Calculated properties

- SrPd2 (110) [Fd-3m]/MoO3 (100) [Pnma]: r2SCAN+rVV10 (remark: this method failed a lab check: work of separation) interface separation energy 2.10 J m⁻²
- ScNiSb (100) [F-43m]/Si (100) [Fd-3m]: r2SCAN+rVV10 interface separation energy 2.15 J m⁻², shortest film–substrate distance 2.19 Å, interface dipole -1.04 eV